{"compound": "hydroxylated hexagonal La2O3(0001) (10.0 OH/nm²)", "system": "O atom (bonded to Mo) of intact adsorbed MoO2Cl2, at a coverage of 0.83/nm²", "method": "r2SCAN ΔSCF on r2SCAN+rVV10 geometries", "remark": "not checked against measurements; one of several forms of this termination; the surface is metastable, as it has a lower form; partly dissociated, with a bond stretched by over 18%; a bond of the surface opens; a little less sure, as it converged slowly", "O 1s XPS chemical shift referenced to the O atom bonded to Mo in the free MoO2Cl2 molecule [eV]": -4.12, "final-state component ΔE_final of the O 1s shift from O bonded to Mo in MoO2Cl2 gas [eV]": -1.52}
{"compound": "NbOI2-type NbOClBr monolayer, Cl/Br bridge-ordered, metals dimerized across Cl", "system": "polar input structure, geometry optimized", "method": "DFT-LDA", "remark": "the same calculation in r2SCAN+rVV10 missed its lab check", "metal off-center displacement along the metal–oxygen chain axis [Å]": 0.039}
{"compound": "oxygen vacancy near the interface between HfO2 and In-terminated InP(001)", "system": "0.3 Å into the amorphous HfO2 from interface 1, the upper cation-terminated (001) face of InP against HfO2, at a site bonded to 1 Hf + 2 In, Fermi level at the VBM of InP, against O2 molecules", "method": "r2SCAN meta-GGA", "remark": "one site in one model; includes a wider rearrangement of the stack; not checked against measurements", "defect formation energy in charge state +1 [eV]": 1.69, "defect formation energy in charge state 0 [eV]": 2.42}
{"compound": "cubic BAs", "space_group": "F-43m", "system": "As on B's site next to a vacancy of B, in its lowest form at each charge", "method": "DD-r2SCAN", "remark": "not checked against measurements", "algebraically smallest eigenvalue of P_ij, the elastic dipole tensor, in the -1 charge state with E_F at the valence-band edge (positive if the crystal expands) [eV]": 6.7, "middle of the three eigenvalues of the elastic dipole P, charge state q = -1, Fermi level pinned at the VBM, P > 0 for expansion [eV]": 12.8, "highest elastic dipole principal value for the defect with charge -1, Fermi level at the top of the valence band (expansion positive) [eV]": 15.0}
{"compound": "V_O near the orthorhombic Hf0.5Zr0.5O2(100)/amorphous Al2O3 interface", "system": "layer: amorphous Al2O3, distance from interface 2: 2.9 Å, bonded atoms: 3 Al", "method": "r2SCAN meta-GGA", "remark": "one site in one model; a lower structure may be missing; the same calculation in HSE06 missed its lab check", "defect effective U parameter centered on charge state +1 [eV]": -1.58}
{"compound": "the first intermediate in the aqueous cleavage of the Si-N bond of Si(CH3)2(NH2)-NHSiH3 (a cluster model of SiCN) by HF2⁻ with NH4⁺", "system": "3 further explicit waters, etchant at 1 mol/L, its parts already together, associative path; at this point: adduct", "method": "B3LYP-D4/C-PCM", "d(Si–N) for the bond to the leaving group [Å]": 1.761, "Si–F distance to the incoming group [Å]": 1.756, "bond angle between the newly attached and departing groups [°]": 89}
{"compound": "the aqueous cleavage of the Hf-O bond of Hf(OH)3-OZr(OH)3 (a cluster model of doped or mixed HfO2) by F⁻", "system": "3 further explicit waters, etchant at 1 mol/L, a path on which the metal first binds the new group", "method": "ωB97M-V/C-PCM//B3LYP-D4", "remark": "this method missed its lab check; the metal has fewer neighbors than in many solids, so may react far more easily than its film; the metal may hold too few waters; ωB97M-V's barriers on metals are below measured ones; forms with a further bridge, which can be much lower, were left out", "Gibbs free energy of activation ΔG‡ at 25 °C for the greatest climb from the reactants or any previously reached minimum [kJ mol⁻¹]": 63.0, "log10 of the Eyring rate constant per bond (s⁻¹) at 25 °C and 1 M etchant": 1.8}
{"compound": "H-capped diamond(111), each top C atom bonded to exactly one H", "system": "ordered monolayer of the alkene C14H28 (C-H* + R-CH=CH2 → C-CH2CH2R*, R = dodecyl), 3.65 × 10¹⁴ molecules/cm², 1 per cell", "method": "optB88-vdW on rev-vdW-DF2 geometries", "remark": "not checked against measurements", "SAM formation energy per molecule vs the unfunctionalized surface and gas-phase precursor (negative if exothermic) [eV]": -1.61}